DFT results

In4P3Sb [R3m] (on the lattice of In4As3Sb) was studied in GFN1-xTB (tight binding), where its lowest optical phonon at the zone centre (negative if imaginary) equals 18.50 cm⁻¹. Within HSE06, Cs2MoOBr5 [I4mm] is found to have a net moment of 0.11 μB per atom.